First-principles data

With r2SCAN, we obtain for orthorhombic ordered Ba0.5Sr0.5Sn in Amm2 (remark: metallic, and in good metals electrons carry most of the heat) a ratio of bulk modulus to shear modulus of 1.61, a longitudinal wave velocity of 3.42 km s⁻¹, a sound velocity vT (shear mode) of 1.99 km s⁻¹, a mean sound speed of 2.21 km s⁻¹, a Debye temperature of 197 K and a κL,min of 0.37 W/m·K.

With r2SCAN, we obtain for monoclinic ZnMg11La in C2/m a 400–700 nm absorption cross section per volume of a sphere in water in the small-particle limit of 11 μm²/μm³ and a 700–1350 nm absorption cross section per volume of a sphere in water in the small-particle limit of 2.6 μm²/μm³.

Calculations on monoclinic ordered Mg0.5Cd0.5Te in Cm with r²SCAN+rVV10 yield a hole effective mass along b of 0.57 m_e, a valence-band hole effective mass at an angle of 17° to the reciprocal axis c* of 0.83 m_e and an effective mass of holes at 17° to the a-axis of 1.1 m_e.

With r2SCAN, we obtain for Pd6SbAs2 in C2/m an unscreened Drude plasma energy of 3.93 eV, a lowest of the three principal unscreened plasma energies of 3.43 eV, a first (lowest) plasmon energy of 16.06 eV, a localized surface plasmon resonance quality factor −ε1/ε2 at 633 nm of 0.37, a solar absorptance at zero transmittance of 36 % and a daylight transmittance of a 10 nm film of 24 %.